DFT results

[r2SCAN] titanium monosilicide (TiSi) (No. 65), manganese at the titanium position (Mn(Ti)), substituted fraction x = 1/16: density of states within about 0.4 eV of the Fermi level = 0.572 states/eV per atom, spin polarisation near the Fermi level = 2.40 %, net spin moment of the cell = 3.02 μB, largest spin moment on one atom = 3.097 μB
[PBEsol] FePtNi (P1): density of states within about 0.4 eV of the Fermi level = 1.010 states/eV per atom, spin polarisation near the Fermi level = -49.79 %, largest spin moment on one atom = 2.902 μB
[PBEsol] AuCu3-type Pd3Lu, neutral palladium-on-lutetium antisite (Pd(Lu)), simulation box of 32 atoms (remark: doubtful): density of states within about 0.4 eV of the Fermi level = 0.669 states/eV per atom
[AM05] Li2CSe3 (P63/mcm), B substituting for C, 16.7% B (remark: doubtful): density of states within about 0.4 eV of the Fermi level = 0.209 states/eV per atom
[revPBE] WMo (Amm2): density of states within about 0.4 eV of the Fermi level = 0.559 states/eV per atom
[PBEsol] La-Ag compound LaAg2 (No. 74), cadmium at the silver position (Cd(Ag)), substituted fraction x = 1/16: density of states within about 0.4 eV of the Fermi level = 0.785 states/eV per atom
[PBE] BiTiO3 (R-3c): density of states within about 0.4 eV of the Fermi level = 0.455 states/eV per atom
[PBE+D3(BJ)] HfZrTa2Te8 (hafnium zirconium tantalum telluride) (No. 10): density of states within about 0.4 eV of the Fermi level = 0.469 states/eV per atom
[PBEsol] cubic Laves phase Rh2Y, neutral boron interstitial (B(i)), simulation box of 24 atoms: density of states within about 0.4 eV of the Fermi level = 0.711 states/eV per atom
[PBE] Cu-Al compound CuAl7 (No. 10), neutral copper-on-aluminum antisite (Cu(Al)) (site 5 of 5), simulation box of 32 atoms: density of states within about 0.4 eV of the Fermi level = 0.375 states/eV per atom
[LDA] MnP-type nickel monosilicide (No. 62), gallium at the silicon position (Ga(Si)), biaxial ε∥ = -0.5% on (001), 12.5% Ga: density of states within about 0.4 eV of the Fermi level = 0.248 states/eV per atom
[PBEsol] L12 Ni3Pd (No. 221), gold at the nickel position (Au(Ni)), 16.7% Au doping: density of states within about 0.4 eV of the Fermi level = 1.473 states/eV per atom, spin polarisation near the Fermi level = -62.05 %, net spin moment of the cell = 3.809 μB, largest spin moment on one atom = 0.795 μB